1. methylated a-SiO2 (SiOCH model) with 2.8 Si-CH3 and 1.4 OH per nm², reaction O-H* + Ru(chd)(CO)3 → O-Ru(CO)3(chd·H)* (Ru(chd)(CO)3 = tricarbonyl(1,3-cyclohexadiene)ruthenium), A = 1.45 nm² per cell: r²SCAN+rVV10 (remark: one patch of a glass that a learned potential made; the slab may have a lower form) d_TS(H–C) of the bond formed in the reaction 1.18 angstrom, d_TS(Ru–O) of the bond formed in the reaction 2.83 angstrom, d_TS(O–H) of the bond cleaved in the reaction 1.66 angstrom, lower bound on the magnitude of the imaginary vibrational frequency at the transition state 34 cm⁻¹
2. amorphous HfO2 with 6.7 OH/nm², reaction O-H* + Ru(EtCp)2 → O-Ru(EtCp)* + EtCpH (Ru(EtCp)2 = bis(ethylcyclopentadienyl)ruthenium), A = 1.19 nm² per cell: r²SCAN+rVV10 (remark: one patch of a glass that a learned potential made) d_TS(H–C) of the bond formed in the reaction 1.14 angstrom, d_TS(Ru–O) of the bond formed in the reaction 2.99 angstrom, d_TS(O–H) of the bond cleaved in the reaction 1.80 angstrom, smallest of the 5 scissile ruthenium–carbon bond distances at the transition state 2.16 angstrom, longest ruthenium–carbon distance in the transition state among the 5 such bonds broken in the reaction 2.43 angstrom, lower bound on the magnitude of the imaginary vibrational frequency at the transition state 250 cm⁻¹